First-principles data

Crystal	Symmetry	Case	Method	Result
Ta2MoAlN2	P4/nmm	neutral Ta vacancy (site 2 of 2), 48-atom cell, from the pure elements	PET-OMat-S (machine-learned potential)	defect formation energy 0.67 eV
manganese gallium silicide (Mn2Ga2Si)	-	(0001) surface slab, ~10 Å thick, indexed on the ordered crystal's axes, outermost Ga replaced by In	SOGGA	net spin moment 0.81 μB/atom